DFT results

| compound | symmetry | method | electron effective mass [m_0] |
|---|---|---|---|
| Cs2Ca2AsSb | P4mm | GGA-PBEsol | 0.22 |